Computed values

Compound, System, Method, Remark, "Rice-Wang change in work of separation per solute atom, solute on the Ti fracture surface (negative if embrittling) [eV]"
H impurity at the coincidence interface of (111)-oriented Ir and (0001)-oriented Ti, "one solute atom per 1.02 nm², matched at 16:13 surface cells, rotated by 13.9°, Ti strained by 2.7% and 2.7%", GGA-PBEsol, "the same calculation in r2SCAN missed its lab check; an idealized interface, with no sites tried inside the Ti; the interface's composition is only metastable; a lower structure may exist; the conductor would break within itself first", -0.29